First-principles data

- α-cristobalite SiO2(101) slab bearing 4.9 single silanols (≡Si-OH) per square nanometer of surface, band of the wag of NH2 bonded to N (mixed with the antisymmetric Mo-Cl stretch of Cl bonded to Mo; skeletal bend at Mo bonded to three Cl, N and O; one mode per cell) at the reacting site after the step O-MoCl4* + N2H4 → O-MoCl3(NHNH2)* + HCl (earlier: MoCl5 binds at O-H and loses Cl as HCl), cell covering 1.6 square nanometres: r²SCAN+rVV10 (remark: the product may have lower forms) share of the named motion in the band 50 %